{"formula": "otherwise saturated H/Si(001)-(2×1) surface", "case": "reaction Ga(C2H5)2* → GaH(C2H5)* + C2H4(g) (β-hydride elimination; the group's β H atom goes to the Ga atom that bore the alkyl) at the two atoms of one dimer (Si-Ga(C2H5)2 and Si-H), 2.36 nm² cell", "xc": "HSE06-D3(BJ)//r²SCAN+rVV10", "remark": "not checked against measurements; the products lie above the transition state; the saddle covers only part of the step", "activation barrier (from the start of the path) [eV]": 1.49, "effective activation barrier E_eff (maximum height of any state above any preceding state, desorption included) [eV]": 1.60}
{"formula": "SiO₂(101) surface (α-cristobalite) bearing 4.9 OH/nm² as single silanols", "case": "reaction O-AlMe2* + N2H4 → O-AlMe(NHNH2)* + CH4 (co-reactant's ligand exchange; following O-H* + AlMe3 → O-AlMe2* + CH4; the grafted Al is bonded to one O and one OH of the surface), 1.63 nm² cell", "xc": "ωB97M-V//r²SCAN+rVV10 with a CCSD(T) cluster correction", "remark": "r2SCAN+rVV10 missed its lab check on barriers", "activation barrier from the adsorbed state [eV]": 1.10, "saddle-point energy relative to the separated reactants [eV]": -0.01, "barrier for the back reaction of the adsorbed products [eV]": 0.61}